First-principles data

crystal & space group & functional & bulk modulus [GPa] \\
\hline
CoF₆LiMgNa & R3, #146 & hybrid DFT (HSE06) & 75 \\